First-principles data

With TASK, we obtain for interstitial O near the interface of SiO2 on Si3N4 (1.9 Å into the amorphous SiO2 from interface 1, bonded to 2 Si at charge +2, bonded to 2 Si at charge -2) (remark: one site in one model; a metastable level in HSE06; includes a wider rearrangement of the stack; the same calculation in HSE06 missed its lab check) an E(-1/-2) − E_V, with E_V of amorphous Si3N4 of 0.79 eV.